rhombohedral GaPd₃Ca₂ [R3̄m] was studied in r2SCAN, where its volumetric mass density equals 6.93 g/cm^3, its formation energy with respect to competing phases equals -49 meV/atom, its E_coh equals 4.03 eV atom⁻¹ and its electronic DOS g(EF) equals 0.41 per eV per atom.
tetragonal BiZrY [P4/nmm] was studied in PBE, where its magnetization M equals 0.0 μB/atom.
rhombohedral Pd₇Y₃Ca₃ [R3] was studied in r2SCAN, where its enthalpy of formation equals -0.8 eV atom⁻¹.
Within evGW0, monoclinic ZrNa₂O₃ [C2/m] is found to have a calculated E_gap of 7.4 eV.
Within r2SCAN+rVV10, trigonal Cd₂HgF₆ [P3̄m1] is found to have an enthalpy of formation of -2.2 eV atom⁻¹.
orthorhombic InScSi [Cmcm] was studied in r2SCAN, where its magnetization M equals 0.0 μB/atom.
Within r2SCAN, rhombohedral Pd₉B [R3̄] (remark: the magnetic order is undecided) is found to have a highest magnetic moment on any atom of 0.15 μ_B, a μ_0M_s of 0.05 T, a modulus of the electron spin polarization P(EF) of 21 % and an energy change from FM to the most stable non-FM ordering of 1 meV per magnetic atom.
monoclinic Cu₂Ca₃Si₂ [C2/m] was studied in r2SCAN, where its enthalpy of formation equals -0.4 eV atom⁻¹.